Within DD-PBE0, interstitial H in amorphous InGaZnO4 (cooling rate of 270 × 10¹² K/s) (168-atom sample no. 3, Fermi level at the conduction band minimum, against ½H2) (remark: a learned potential made the glass; not checked against measurements) is found to have a lowest defect formation energy over all sites, charge state +1 of -1.00 eV and an E_form at the most stable site (q = -1, hydride only for q = -1) of 0.24 eV.